* reaction Mo(N(CH3)2)2* → Mo(CH3NCH2)(N(CH3)2)* + H* on Mo/Si-terminated tetragonal MoSi2(110): RPBE//rev-vdW-DF2 (remark: the barrier may be too low, as DFT didn't follow the whole path) activation barrier from the adsorbed reactant 0.73 eV
* zinc-blende-type GaN alloyed with Li and Si at cation fractions of 8.33% and 16.7%, respectively, fully relaxed, single Ga36Si8Li4N48 SQS: DFT (PBEsol) (remark: not checked against measurements) energy relative to the wurtzite phase 49.7 meV per formula unit
* [TiO(C2H5NO2)(H2O)4]²⁺(aq) + C2H5NO2(aq) ⇌ [TiO(C2H5NO2)2(H2O)3]²⁺(aq) + H2O, ligand, in any protonation state: glycinate: LC-ωPBE-D3(BJ)/SMD//B3LYP-D4 with no outer waters (remark: not checked against measurements, and ωB97M-V/SMD's mean absolute error on binding constants is 9.3 log units) log10 of the equilibrium constant at 25 °C 7.4
* fluorinated (101) surface of anatase TiO2 carrying 5.2 terminal (singly bonded) and 5.2 bridging F per nm², I atom (bonded to Ti of the surface) of reacted SiH2I2 (split into FH2ISi (with F from the slab, with no bond to the surface) and I (on Ti)), adsorption density 0.86 nm⁻²: r2SCAN+rVV10 (remark: other products may be lower) bond length I-Ti (to the surface) 2.58 Å, height above the adsorbate-free surface's top heavy atom 0.8 Å
* amorphous SiBCN with 8% H (modelled as Si28B24N54C8H10), reaction B-C + CH3OH → B-OCH3 + H-C of one molecule with one B-C bond, at one 1.55 Å bond picked as typical, with the attacked B bonded to 2 N and 1 C, and the leaving C to 2 B and 2 Si at angles of 99°, 111° and 118° to the bond, before the molecule comes: r2SCAN+rVV10 (remark: the glass is a bond-switching model) Bader charge of the attacked B 2.18 e, Bader charge of the leaving C -2.74 e
* elementary step Al(CH3)2Cl* → Al(CH3)2* + Cl* on Al3Ta(110) (Al termination) with CH3O pre-adsorbed at 8.6 per nm², slab cell with a surface area of 1.4 nm²: optB88-vdW//rev-vdW-DF2 (remark: the same calculation in rev-vdW-DF2 missed its lab check on clean surfaces' barriers; the layer has a lower arrangement that the search missed; the saddle has no imaginary mode on a rigid slab; the surface itself rearranges; the layer rearranges into a higher form than its reference, and a lower one may exist) energy of the transition state relative to the gas-phase reactant 1.36 eV
* FeCl2(10-14) facet, reaction Fe* + 2 Cl* + NH3(g) → Fe vacancy + FeCl2(NH3)(g) at a top Fe atom (originally bonded to 5 Cl), 1.50 nm² slab cell: r2SCAN+rVV10 (remark: not checked against measurements; includes a rearrangement of the surface; the vacancy's form may be peculiar to r2SCAN+rVV10) overall reaction energy per atom removed 1.10 eV
* amorphous In-Ga-Zn-O (In:Ga:Zn = 3:1:2), O atom (neighbours Ga at 1.81 Å (which has 4 O), In at 2.07 Å (6 O), In at 2.14 Å (6 O)), sample 6, generated by quenching, no defect introduced, smeared by 1 eV, energy axis anchored to the peak position measured for ZnO: r2SCAN with a full core hole (remark: such values missed their lab check; a learned potential made the glass) onset of the O K-edge absorption (where the cross-section reaches 0.25 Mb) 532.05 eV, centroid of the O K-edge absorption (over 528 to 548 eV) 538.67 eV, peak energy of the O K-edge absorption (1st of 3 peaks) 534.0 eV, peak energy of the O K-edge absorption (2nd of 3 peaks) 535.8 eV, peak energy of the O K-edge absorption (3rd of 3 peaks) 540.1 eV